First-principles data

formula, space group, functional, result
Ir2O2F3, "C2/c, no. 15", DFT-PBEsol, average volume per atom 11.2 Å³/atom
Zr2Nb2C3, R-3m, r2SCAN+SOC, density of electronic states g(E) within roughly 0.4 eV on either side of the Fermi level 0.494 states/eV per atom